Simulation summary

Task: estimate the DD-RSH-CAM result for Ga on Ti's site in cubic SrTiO3 (space group Pm-3m).
Answer: Ga off-site displacement, q = +1 0.21 Å